Crystal  Space group  Theory  Calculated band-gap energy [eV]
cubic MnNiCuZn  F-43m, No. 216  r2SCAN meta-GGA  0.00
Li4UTi3S8  R-3m  HSE06 hybrid DFT  0.17